LaZn (Pm-3m); LDA; bulk modulus B_0: 59 GPa
Pd3PtNi8 (No. 12); EAM (force field); bulk modulus B_0: 174 GPa